Calculated properties

compound & symmetry & case & method & remark & result \\
\hline
C$_{11}$H$_{13}$ClN$_{2}$O & P$\bar{1}$ & +1.5% uniaxial strain along [100], other dimensions held & r2SCAN+D3(BJ) & - & theoretical bandgap energy 3.34 eV \\
PdIn intermetallic & C2/m & - & DFT (PBEsol) & - & DOS within ~0.2 eV of E$_{F}$ 0.363 states/eV per atom; shear modulus (VRH average) 46.00 GPa; modulus of elasticity (Hill average) 122.9 GPa; relative energy E$_{rel}$ vs. the CsCl-type polymorph 3.20 meV/atom; Poisson's ratio (Voigt–Reuss–Hill average) 0.336; v$_{L}$ (polycrystal) 4.302 km/s \\
AlAsO$_{4}$ & C222$_{1}$ & - & SevenNet-l3i5+D3(BJ) (machine-learned potential) & - & lowest optical-branch frequency at the BZ center (negative for an imaginary mode) 67.23 1/cm \\
NbW2Se6 & Cm & - & HSE06 hybrid DFT & - & DOS within ~0.2 eV of E$_{F}$ 0.321 states/eV per atom \\
InAl5Sb6 & Pm & +1% biaxial strain in the (001) plane & DFT (PBEsol) & doubtful: the result may have an error that comes from the set-up or the analysis & m$_{e}$* 0.15 m_0 \\
MgSnSSe & P2/m & at 9 GPa & HSE06 hybrid DFT & - & theoretical bandgap energy 0.00 eV \\
C$_{6}$H$_{6}$BIO$_{2}$ & P$\bar{1}$ & at 0.5 GPa & DD-r2SCANH & - & theoretical bandgap energy 5.77 eV \\
calcium tin oxide Ca$_{2}$SnO$_{4}$ & Pbam & +3% biaxial strain in the (010) plane & r2SCAN meta-GGA & - & strain energy E$_{s}$ 15.33 meV/atom; half-trace of the in-plane stress tensor (compression negative) 6.161 GPa \\
Mg2YAsO6 & R3 & R3 order with 100% unlike pairs & HSE06 hybrid DFT & - & a 5.178 Å; unit cell dimension c 13.98 Å; mass per unit volume 4.732 g/cm3; nearest-neighbor distance averaged over all atoms 1.917 Å \\
barium silver gold antimonide Ba$_{2}$AgAu$_{4}$Sb$_{3}$ & P$\bar{4}$m2 & +2.25% uniaxial strain along [110] & DFT (PBEsol) & - & DOS within ~0.2 eV of E$_{F}$ 0.275 states/eV per atom; strain energy E$_{s}$ 1.130 meV/atom; uniaxial stress (tension positive) 0.758 GPa \\
copper palladium bismuth antimonide Cu$_{6}$Pd$_{2}$BiSb & P$\bar{6}$m2 & on the lattice of Cu6In2BiSb & DFT-LDA & doubtful: the k-mesh, or the interpolation on it, may be too coarse & DOS within ~0.2 eV of E$_{F}$ 0.364 states/eV per atom \\
rutile VO2 & P42/mnm & - & BEEF-vdW & - & net magnetic moment μ 0.33 μB per atom \\
SnGe4C & Cm & - & HSE06 hybrid DFT & - & DOS within ~0.2 eV of E$_{F}$ 0.061 states/eV per atom \\
ordered NbMnNiAl$_{0.75}$Ga$_{0.25}$ & P$\bar{4}$3m & - & HISS & - & DOS within ~0.4 eV of E$_{F}$ 0.477 states/eV per atom \\
Mo$_{7}$Co$_{6}$ intermetallic & R$\bar{3}$m & +4.5% uniaxial strain along [1-100] & MS-PBEl & - & DOS within ~0.4 eV of E$_{F}$ 0.969 states/eV per atom \\
Rb2K2ZnP2 & R-3m & +2.4% uniaxial strain along [1-100] & HSE06 hybrid DFT & - & volume 37.2 Å³/atom \\